First-principles data

Within r2SCAN+U, MnCoBi₂O₆ [R3] is found to have an atomic volume of 12.1 Å^3/atom.